compound, symmetry, functional, crystal density [g/cm3], energy above the lowest-energy combination of other phases [meV/atom], cohesive energy [eV atom⁻¹], experimental value
GaAsO4, C2221, r²SCAN, 3.90, 13, 4.43, "GaAsO4 (hexagonal, P3121): density = 4.2 g/cm³"